According to r2SCAN with spin-orbit coupling, trigonal BiFTe (P3m1) has a r²SCAN band gap including spin–orbit coupling of 0.49 eV.